Computed values

Calculations on an O atom (bonded to 1 In and 2 Ga; 2.68 Å from the defect) at an O vacancy (charge +2; the missing O was bonded to 3 Ga; nearest metals Ga at 2.1 Å, Ga at 2.3 Å, Ga at 2.7 Å, Ga at 2.7 Å and Ga at 3.8 Å) in amorphous In-Ga oxide (In:Ga = 1:5) with r2SCAN (remark: such values missed their lab check; a learned potential made the glass) yield a ¹⁷O C_Q of 4.57 MHz and a quadrupolar asymmetry of 0.46.